PET-OMat-S (machine-learned potential) run on W3Mo3Pt2 in P-4m2 finished: GH = 94.43 GPa, polycrystalline Young's modulus (Hill) = 252.8 GPa, elastic stiffness coefficient c11 = 318.0 GPa, elastic stiffness coefficient c12 = 231.8 GPa, elastic stiffness coefficient c13 = 232.0 GPa, elastic stiffness coefficient c33 = 319.5 GPa
r²SCAN run on KTlZn2F6 in Fm-3m finished: heat of formation = -2.60 eV/atom